Simulation summary

Crystal	Space group	Case	Theory	Remark	Cleavage energy [J/m²]
tin fluoride (SnF₄)	I4/mmm	sheet, 1 layer	PET-MAD-S 1.6+D3(BJ) (machine-learned potential)	-	0.49
hafnium selenide (HfSe₂)	P6₃/mmc	sheet, 3 layers	PBE+D3(BJ)	-	0.43
hexagonal GaS	-	sheet, 3 layers	PBE+D3(BJ)	-	0.29
beta-GaSe	P6₃/mmc	sheet, 3 layers	PET-OMat-S+D3(BJ) (machine-learned potential)	-	0.30
tin oxide (SnO₂)	P3̄m1	sheet, 1 layer	PBE+D3(BJ)	-	0.32
graphite (C)	P6₃/mmc	sheet, 1 layer	LDA	-	0.19
Pt₃SSe₅	R3	sheet, 1 layer	PBE+D3(BJ)	-	0.62
monoclinic InSe	-	sheet, 1 layer	r²SCAN+D4	-	0.31
orthorhombic GeSe	-	sheet, 1 layer	rev-vdW-DF2	doubtful	0.46
3R-WS₂	R3m	sheet, 1 layer	PBE+D3(BJ)	-	0.55
ordered ZrSe₁.₅S₀.₅	Cm	sheet, 1 layer	PBE+D3(BJ)	-	0.44
ordered WS₁.₅Se₀.₅	Cm	sheet, 1 layer	PET-OMat-S+D3(BJ) (machine-learned potential)	-	0.52
GeP	C2/m	sheet, 2 layers	PET-OMat-S+D3(BJ) (machine-learned potential)	-	0.45
Sb2SeTe2	R-3m	sheet, 3 layers	PBE+D3(BJ)	-	0.46
Au₂SO₄	Fddd	sheet, 1 layer	MACE-MPA-0+D3(BJ) (machine-learned potential)	-	0.23
BiTeI	P3m1	sheet, 3 layers	PET-MAD-S 1.6+D3(BJ) (machine-learned potential)	-	0.30